Calculations on rhombohedral TaTiNbW4Cr (space group R-3m, No. 166) (R-3m ordering, 0% unlike pairs) with GGA-PBEsol yield a calculated bandgap of 0.0 eV.
With r2SCAN meta-GGA, we obtain for tetragonal ZrNbC2 (space group P4/mmm, No. 123) (in the TiNbC2 lattice) a calculated bandgap of 0.0 eV.